{"compound": "O vacancy with added F near the amorphous HfO2/amorphous SiO2 interface", "system": "at a depth of 0.8 Å in amorphous SiO2 from interface 1", "method": "hybrid DFT (HSE06)", "remark": "one site in one model; shallow levels aren't counted", "charge state stable throughout the band gap of amorphous HfO2 [e]": 1}